DFT results

Formula	Space group	System	Method	Result
In3Ga3AlAs7	R3m, rhombohedral	-	DFT-PBEsol	minimum optical phonon frequency ω_min at the Γ point (imaginary modes negative) 27.21 cm-1
Cu3TaS2Te2	Cmm2, orthorhombic	+3% uniaxial strain along [010], other dimensions held	DFT-PBEsol	minimum optical phonon frequency ω_min at the Γ point (imaginary modes negative) 68.30 cm-1; direction-averaged optical dielectric constant 8.060; long-wavelength refractive index n∞ averaged over polarisation directions 2.839
GeSSe	P-3m1, trigonal	on the lattice of HfSSe	optB88-vdW	minimum optical phonon frequency ω_min at the Γ point (imaginary modes negative) 20.49 cm-1
ScNbO4	C2/c	-	optPBE-vdW	minimum optical phonon frequency ω_min at the Γ point (imaginary modes negative) 123.2 cm-1
Ga3Al2N3P2	R3m	on the lattice of Ga3Al2N3As2	PET-OMAD-S (machine-learned potential)	minimum optical phonon frequency ω_min at the Γ point (imaginary modes negative) 67.73 cm-1
HfV3CN2	Imm2	-	MACE-MPA-0 (machine-learned potential)	minimum optical phonon frequency ω_min at the Γ point (imaginary modes negative) 83.82 cm-1
CaHfIr2Al	I-4m2, tetragonal	-	PET-OMat-S (machine-learned potential)	minimum optical phonon frequency ω_min at the Γ point (imaginary modes negative) 102.3 cm-1
Sn3Ge2C	I-4m2, tetragonal	-2% uniaxial strain along [001]	DFT-r2SCAN	minimum optical phonon frequency ω_min at the Γ point (imaginary modes negative) 51.23 cm-1
HfZrS2Te2	Cm, monoclinic	-	rVV10	minimum optical phonon frequency ω_min at the Γ point (imaginary modes negative) 59.60 cm-1
Zr4RhCu	Cmmm, orthorhombic	-	HISS	minimum optical phonon frequency ω_min at the Γ point (imaginary modes negative) 90.99 cm-1
Sn3Ge8Si	P3m1, trigonal	-	DFT (LDA)	minimum optical phonon frequency ω_min at the Γ point (imaginary modes negative) 31.77 cm-1
InHBr	Immm	-	DFT-PBEsol	minimum optical phonon frequency ω_min at the Γ point (imaginary modes negative) -66.04 cm-1; direction-averaged optical dielectric constant 5.454; long-wavelength refractive index n∞ averaged over polarisation directions 2.336
Pt2CuIn	P4/mmm	-	DFT-HSE06	minimum optical phonon frequency ω_min at the Γ point (imaginary modes negative) 102.5 cm-1
BaEu4Sc	P4/mmm, tetragonal	-	DFT-r2SCAN	minimum optical phonon frequency ω_min at the Γ point (imaginary modes negative) 33.41 cm-1
Lu3GaInN5	Imm2, orthorhombic	-	PET-OMat-S+D3(BJ) (machine-learned potential)	minimum optical phonon frequency ω_min at the Γ point (imaginary modes negative) -134.3 cm-1
NaAgTe	F-43m, cubic	-	AM05	minimum optical phonon frequency ω_min at the Γ point (imaginary modes negative) 76.43 cm-1
MoGeO2	C2/m, monoclinic	-2% biaxial strain in the (010) plane	DFT-PBEsol	minimum optical phonon frequency ω_min at the Γ point (imaginary modes negative) 68.24 cm-1
HfPt3S8	P-3m1	-	rVV10	minimum optical phonon frequency ω_min at the Γ point (imaginary modes negative) 22.08 cm-1
In4AlAs5	I-4m2, tetragonal	on the lattice of In4AlP5	DFT-PBEsol	minimum optical phonon frequency ω_min at the Γ point (imaginary modes negative) 25.01 cm-1
MgZn3Se2Te2	Pm, monoclinic	-	PET-OMat-S (machine-learned potential)	minimum optical phonon frequency ω_min at the Γ point (imaginary modes negative) 37.97 cm-1
La2Pd2PBiO2	P4mm, tetragonal	at 2.5 GPa	DFT-PBEsol	minimum optical phonon frequency ω_min at the Γ point (imaginary modes negative) 50.15 cm-1
ZrPt2S2Se4	C2/m	-	rVV10	minimum optical phonon frequency ω_min at the Γ point (imaginary modes negative) -65.34 cm-1
Hf2GaBi3	P-4m2	at 3 GPa	DFT-r2SCAN	minimum optical phonon frequency ω_min at the Γ point (imaginary modes negative) 61.30 cm-1
KNa2PO4	I-42m, tetragonal	-	DFT-PBEsol	minimum optical phonon frequency ω_min at the Γ point (imaginary modes negative) 117.7 cm-1; direction-averaged optical dielectric constant 2.412; long-wavelength refractive index n∞ averaged over polarisation directions 1.553; Δn (ne − no) 0.012